First-principles data

formula	symmetry	method	colour CIELAB (L*)	colour CIELAB (a*)	colour CIELAB (b*)	colour CIELAB (C*)
AgSe	Cmcm, orthorhombic	r2SCAN+rVV10	54	-3	-5	6
NiTaSi	P21/m, monoclinic	r2SCAN meta-GGA	76	1	1	1
AgVSb	P4/nmm, tetragonal	r2SCAN meta-GGA	75	-3	-1	3
InRh4Sr2Ge3	P-4m2, tetragonal	r2SCAN meta-GGA	79	0.00	5	5
La3Ir3Zn2	Cmcm	r2SCAN meta-GGA	79	-1	1	2
PdPt4	Immm	r2SCAN meta-GGA	90	0.00	4	4
Sc2W3Si4	P21/c	r2SCAN meta-GGA	75	2	2	3
Mg5LaP4	P-3m1, trigonal	r2SCAN meta-GGA	58	-1	-6	6
Al4PtSc	Cmcm, orthorhombic	r2SCAN meta-GGA	82	0.00	-2	2
Mg3NiPd2Ga3	P-62m	r2SCAN meta-GGA	85	1	12	12
PtRh5Zr6	Immm, orthorhombic	r2SCAN meta-GGA	72	9	8	12
Ga6Pt4Ba	P-6m2, hexagonal	r2SCAN meta-GGA	84	-1	11	11